[DD-PBE0 on HSE06 geometries] Ge, Co_{Ge}, q = -2, S = 3/2, near-Td symmetry, experimental lattice parameters: integrated spin density summed over all Co sites = 2.00 electrons, integrated spin density summed over all Ge sites = 1.00 electrons